{"compound": "MoPd4", "space_group": "I4/m, tetragonal", "system": "+3% (001) biaxial strain, out-of-plane dimension fixed", "method": "LDA (VWN)", "density of electronic states g(E) within roughly 0.2 eV on either side of the Fermi level [states/eV per atom]": 0.872}
{"compound": "MoAl2", "space_group": "Pmmn", "method": "DFT-PBEsol", "density of electronic states g(E) within roughly 0.2 eV on either side of the Fermi level [states/eV per atom]": 0.324, "orientationally averaged unscreened plasma frequency [eV]": 5.385, "intraband plasma frequency ω_p (E ∥ ab) [eV]": 6.455, "intraband plasma energy for polarisation parallel to the c axis [eV]": 1.918, "orientationally averaged ρλ figure of merit [10⁻¹⁶ Ω m²]": 13.15, "in-plane ρ_0 × λ (⊥ c) [10⁻¹⁶ Ω m²]": 9.303}
{"compound": "TiAs", "space_group": "P-6m2, hexagonal", "system": "biaxially strained by -1% in the (0001) plane", "method": "DFT-PBEsol", "density of electronic states g(E) within roughly 0.2 eV on either side of the Fermi level [states/eV per atom]": 0.747, "average Fermi velocity [10⁵ m/s]": 2.640, "spin polarization near the Fermi level [%]": -19.73, "largest local magnetic moment (spin contribution) [Bohr magnetons]": 0.509, "strain energy [meV/atom]": 1.837, "average in-plane stress (σ_xx + σ_yy)/2 (tensile > 0) [GPa]": -1.618}
{"compound": "Hf2RhNiCu2Al2", "space_group": "P-4m2, tetragonal", "method": "DFT (LDA)", "density of electronic states g(E) within roughly 0.2 eV on either side of the Fermi level [states/eV per atom]": 0.556}
{"compound": "Cu3ScS4", "space_group": "Cmmm, orthorhombic", "method": "hybrid DFT (HSE06)", "density of electronic states g(E) within roughly 0.2 eV on either side of the Fermi level [states/eV per atom]": 0.397}
{"compound": "HfZr3CN3", "space_group": "P3m1, trigonal", "method": "r2SCAN+SOC", "density of electronic states g(E) within roughly 0.2 eV on either side of the Fermi level [states/eV per atom]": 0.256}
{"compound": "Zn2GaAl2", "space_group": "I4/mmm, tetragonal", "method": "hybrid DFT (HSE06)", "density of electronic states g(E) within roughly 0.2 eV on either side of the Fermi level [states/eV per atom]": 0.274}
{"compound": "Ni4Zn3Al", "space_group": "I4/mmm, tetragonal", "system": "at 5 GPa", "method": "hybrid DFT (HSE06)", "density of electronic states g(E) within roughly 0.2 eV on either side of the Fermi level [states/eV per atom]": 0.265}
{"compound": "SrScZn4", "space_group": "Pmmm, orthorhombic", "method": "DFT-PBEsol", "density of electronic states g(E) within roughly 0.2 eV on either side of the Fermi level [states/eV per atom]": 0.591, "G_H [GPa]": 31.14, "VRH Young's modulus [GPa]": 78.37, "Poisson's ratio ν_H in the Hill approximation": 0.258, "polycrystalline longitudinal sound velocity [km/s]": 4.132, "S-wave velocity of the polycrystalline material [km/s]": 2.358}
{"compound": "Sr6AlFeO2", "space_group": "Fm-3m", "method": "PBEsol+SOC", "density of electronic states g(E) within roughly 0.2 eV on either side of the Fermi level [states/eV per atom]": 1.101, "largest local magnetic moment (spin contribution) [Bohr magnetons]": 2.736, "maximum magnitude of the site-projected orbital moment [Bohr magnetons]": 0.187}
{"compound": "TiMoSi", "space_group": "Ima2", "method": "AM05", "density of electronic states g(E) within roughly 0.2 eV on either side of the Fermi level [states/eV per atom]": 0.704}
{"compound": "Sr3GaO", "space_group": "Pm-3m, cubic", "method": "optB88-vdW", "density of electronic states g(E) within roughly 0.2 eV on either side of the Fermi level [states/eV per atom]": 1.020}